DFT results

Task: estimate the ωB97X-D3(BJ) result for a ligand-transfer intermediate in the gas-phase reaction RhHCl₂ + BH₃ → RhH₂Cl + BH₂Cl (triplet, with both the old and the new bonds, off the path).
Answer: length of the Rh–Cl bond that is cleaved in the reaction 2.56 Å, Mayer bond index of the Rh-Cl bond that the reaction cleaves 0.39, length of the B–H bond that is cleaved in the reaction 1.36 Å, Mayer bond index of the B-H bond that the reaction cleaves 0.52, Rh–H distance (bond formed in the reaction) 1.73 Å and Mayer bond index of the Rh-H bond that the reaction creates 0.41

Task: estimate the ωB97X-D3(BJ) result for the post-reaction complex of the silylation RhCl₃ + SiH₂Cl₂ → Rh(SiHCl₂)Cl₂ + HCl in the gas phase (spin singlet).
Answer: length of the Rh–Cl bond that is cleaved in the reaction 2.43 Å, Mayer bond index of the Rh-Cl bond that the reaction cleaves 0.49, length of the H–Si bond that is cleaved in the reaction 3.69 Å, Mayer bond index of the H-Si bond that the reaction cleaves 0.00, Rh–Si distance (bond formed in the reaction) 2.22 Å and Mayer bond index of the Rh-Si bond that the reaction creates 1.03